DFT results

Within LDA, a B1-MgO/B1-BeO (001) superlattice (1 and 1 cation planes in turn, stress-free, space group P21, pseudocubic axes a ≤ b, single domain at 0 K and fixed strain) (remark: not checked against measurements; the rock-salt cell is probably only metastable; r2SCAN+rVV10 misses the rise in permittivity seen in real (Be,Mg)O films) is found to have a lowest principal static permittivity of 6.82, a middle principal static permittivity of 8.05 and a highest principal static permittivity of 8.20.

An isolated 2.98 nm thick (0001) slab of WC [P-6m2, No. 187] (21 atomic layers, both faces W-terminated, 300 K, current along [11-20]) was studied in PBEsol on rescaled r2SCAN geometries (remark: not checked against measurements), where its ballistic conductance per width (Fermi level shifted by -0.2 eV) equals 16.5 G₀/nm, its ballistic conductance per width (Fermi level shifted by -0.1 eV) equals 15.2 G₀/nm, its ballistic conductance per width (Fermi level shifted by +0.1 eV) equals 11.5 G₀/nm and its ballistic conductance per width (Fermi level shifted by +0.2 eV) equals 10.3 G₀/nm.